DFT results

## rhombohedral ZnTlGaO$_{4}$ (space group R3m), at 1.5 GPa
PBEsol results
lattice parameter a: 3.374 Å
lattice constant c: 25.90 Å
density: 7.872 g/cm³
average nearest-neighbour interatomic distance: 1.993 Å
shortest Tl–X distance (X in the first shell): 2.252 Å
maximum distance from Tl to its first-shell neighbors: 2.270 Å

## orthorhombic SnGe (space group Pmna), -0.5% biaxial strain in the (001) plane
rSCAN results
volume: 29 Å³/atom

## Ta3Mn3Sn2 (space group P-6m2)
AM05 results
net magnetization: 0.6 μ_B/atom

## ZrSiS (space group P4/nmm), +2.4% biaxial strain in the (001) plane
r2SCAN results
E(ε) − E(0): 17.12 meV atom⁻¹
average in-plane stress (tensile positive): 6.476 GPa

## tetragonal CuSe (space group P4/nmm), +1.6% uniaxial strain along [110], other dimensions held
r2SCAN+rVV10 results
density of states within about 0.2 eV of the Fermi energy: 0.698 states/eV per atom
mean Fermi velocity ⟨v$_{F}$⟩: 4.509 10⁵ m/s
E(ε) − E(0): 0.994 meV atom⁻¹
uniaxial stress (+ tensile, − compressive): 1.224 GPa

## tetragonal TiCoAgAl (space group P4mm), -2.4% biaxial strain in the (001) plane
EAM (force field) results
remark: doubtful: it relaxed to a cell whose proportions differ from the given one's by over 8%
lowest ω$_{opt}$(Γ) (< 0 if imaginary): 86.15 1/cm

## triclinic VCo$_{6}$PO$_{12}$ (space group P1)
PBE+U results
net magnetization: 0.8 μ_B/atom

## HgZnBr$_{4}$, atomically thin sheet
MACE-MPA-0 (machine-learned potential) results
remark: doubtful: it relaxed to a cell whose proportions differ from the given one's by over 8%
average two-dimensional elastic modulus E$_{2D}$: 11.62 N/m

## Ta2O5 (space group I4/mmm)
r2SCAN results
lowest ω$_{opt}$(Γ) (< 0 if imaginary): -186.1 1/cm
mean electronic dielectric constant ε$_{∞}$: 3.776
expt.: Ta2O5 (phase not stated): electronic permittivity 4.84 (refractive index squared)

## orthorhombic LiAlTaP$_{3}$ (space group Ama2), +3% shear strain between [001] and [010]
PBEsol results
average nearest-neighbour interatomic distance: 2.386 Å
shortest Li–X distance (X in the first shell): 2.493 Å
maximum distance from Li to its first-shell neighbors: 2.584 Å

## CsTlSnF6 (space group P3m1)
SevenNet-l3i5 (machine-learned potential) results
remark: without LO-TO splitting
highest phonon wavenumber at q = 0 (without LO–TO splitting): 513 1/cm

## orthorhombic BaB$_{2}$C$_{6}$ (space group Amm2)
PBE results
volume: 14 Å³/atom

## orthorhombic PdNiGeSi (space group Pmn2$_{1}$), -0.5% biaxial strain in the (100) plane
PET-OMat-S (machine-learned potential) results
E(ε) − E(0): 0.241 meV atom⁻¹
average in-plane stress (tensile positive): -0.510 GPa

## trigonal Zn$_{6}$S$_{5}$Se (space group P3m1), -3% biaxial strain in the (0001) plane
PBEsol results
hole effective mass m$_{h}$* harmonically averaged over directions: 0.393 m_0
E(ε) − E(0): 19.46 meV atom⁻¹
average in-plane stress (tensile positive): -4.982 GPa

## trigonal HfSnS$_{4}$ (space group P3m1), +1.5% shear strain between [1-100] and [11-20]
LDA results
remark: doubtful
conduction-band effective mass: 0.48 m_0

## rhombohedral KSnS$_{2}$ (space group R$\bar{3}$m), +1% uniaxial strain along [0001]
PBEsol results
computed band gap: 0.0 eV